Crystal, Space group, System, Method, Remark, Enthalpy of formation [eV atom⁻¹], observed
ordered In₀.₅Al₀.₅Sb, No. 160, -, PET-MAD-S 1.6+D3(BJ) (machine-learned potential), -, -0.20, -
Ni₃CoGeSi₃, No. 6, -, DFT (PBE), doubtful: it includes the strain energy of another functional's geometry, -0.44, -
iron monosilicide, No. 221, -, DFT (PBEsol), -, -0.64, FeSi (P213): formation enthalpy = -19 kcal/mol (298 K)
barium aluminum niobate, No. 123, -, DFT (PBE), -, -2.86, -
InCdScO₄, No. 160, -, DFT (PBEsol), -, -2.11, -
AuAlSSe, Pmm2, -, PET-OMat-S+D3(BJ) (machine-learned potential), -, -0.31, -
kappa-AlCo₃C, No. 221, -, DFT (PBE), -, -0.26, -
VWSSe₃, -, 2D slab, PET-OMat-S (machine-learned potential), -, -0.70, -
PbPSe₃, -, 2D slab, BLYP, -, -0.36, -
SnGe₃HfSiN₈, No. 6, -, WC, doubtful: it includes the strain energy of another functional's geometry, -0.36, -
tantalum carbide, No. 194, started as wurtzite, r2SCAN+rVV10, -, -0.57, "TaC (NaCl type, Fm-3m): formation enthalpy = -34.2 kcal/mol (298 K)"
WTaS₄, No. 187, -, DFT-LDA, doubtful: it includes the strain energy of another functional's geometry, -1.11, -
AuAgSr₂As₂, No. 187, -, optB88-vdW, doubtful: it includes the strain energy of another functional's geometry, -0.93, -
tungsten(VI) oxide, No. 221, -, DFT (PBEsol), doubtful: it includes the strain energy of another functional's geometry, -2.16, formation enthalpy = -843 kJ/mol (ReO3 type)
MoTaSe₂Te₂, No. 156, -, r2SCAN+D3(BJ), -, -0.56, -
ordered Hf₀.₅Zr₀.₅O₂, No. 115, -, AM05, doubtful: it includes the strain energy of another functional's geometry, -3.53, -
Li6MnCl8, Fm-3m, -, DFT (PBE), -, -1.70, -
Si₂CGe, No. 156, -, PET-OMAD-S (machine-learned potential), -, 0.30, -
manganese ditelluride, No. 227, -, DFT (PBE), -, -0.22, MnTe2 (Pa-3): formation enthalpy = -125.6 kJ/mol
AlCa₂Sb, No. 38, -, DFT-LDA, -, -0.67, -
ordered Ge₀.₈₇₅Si₀.₁₂₅, No. 146, -, DFT (PBEsol), doubtful: it includes the strain energy of another functional's geometry, 0.12, -
TaZrSi₄, No. 22, -, DFT (PBE), -, -0.50, -
AlGe₂TaO₆, No. 123, -, MACE-MPA-0 (machine-learned potential), -, -2.11, -
NbMoO4, Cmmm, -, DFT (PBE), -, -2.20, -
Ni₂EuAs₂, No. 139, -, DFT (PBE), -, -0.75, -
Co₃VZr₂Si₃, No. 38, -, RPBE, doubtful: it includes the strain energy of another functional's geometry, -0.68, -
Al₃NiGd, No. 107, -, MACE-MPA-0 (machine-learned potential), -, -0.57, -
CrWN₂, No. 156, -, DFT (PBEsol), doubtful: it includes the strain energy of another functional's geometry, -0.43, -
Au₂BrF, No. 109, -, optB88-vdW, doubtful: it includes the strain energy of another functional's geometry, -0.45, -
WCdSr₂O₆, No. 44, -, r2SCAN+D3(BJ)-ATM, doubtful: it includes the strain energy of another functional's geometry, -2.60, -
GeTi5C5Sn, Cm, -, DFT (PBE), doubtful: it includes the strain energy of another functional's geometry, -0.17, -
HgZn7SeTe7, Pm, -, DFT (PBEsol), doubtful: it includes the strain energy of another functional's geometry, -0.37, -